Simulation summary

Compound & Space group & Theory & ΔH$_f$ [eV atom⁻¹] \\
\hline
Bi$_2$Ba$_3$S$_8$ & P-3m1, #164 & DFT (r2SCAN) & -1.1 \\
melilite-type Y$_2$Be$_2$SiO$_7$ & - & r²SCAN+D3(BJ) & -3.5 \\
VPd5Cu4 & P4/mmm & DFT (r2SCAN) & -0.2 \\
SnWS$_4$ & C2/m, #12 & r²SCAN+D3(BJ) & -0.4 \\